Simulation summary

| crystal | symmetry | theory | ρ(300 K) [μΩ-cm] |
|---|---|---|---|
| Cu4 Hf3 Si2 | P-62m, No. 189 | r²SCAN | 53.0 |
| Bi2 In1 Te4 | R-3m, No. 166 | PBEsol+SOC | 110.0 |
| Zr4SiN2 | Cmcm | r²SCAN | 68.0 |
| Cu1 In3 La3 Pd2 | P-62m, No. 189 | r²SCAN | 50.0 |
| C14 HfFe2 | P6_3/mmc, No. 194 | GGA-PBEsol | 49.0 |
| Sc3SnC | Pm-3m | r²SCAN | 26.0 |
| Co2 Pt3 | I4/mmm, No. 139 | GGA-PBEsol | 4.3 |
| C15 YFe2 | Fd-3m | GGA-PBEsol | 26.0 |
| Ba3 Ge5 | Cmcm, No. 63 | r²SCAN | 120.0 |
| TiRhPdCu | Pmmm | r²SCAN | 14.0 |
| Ca1 Li1 Pb1 | P-6m2, No. 187 | PBEsol+SOC | 76.0 |
| Ga12 Pt1 Tb4 | Im-3m, No. 229 | r²SCAN | 28.0 |
| In3 Ni1 Pt2 Sc3 | P-62m, No. 189 | PBEsol+SOC | 46.0 |
| NiGaSn | F-43m | PBEsol+SOC | 7.6 |
| Li2AgPb | F-43m | r²SCAN | 12.0 |
| Al1 Cu1 Ir1 Mg3 Y3 | P-6, No. 174 | PBEsol+SOC | 68.0 |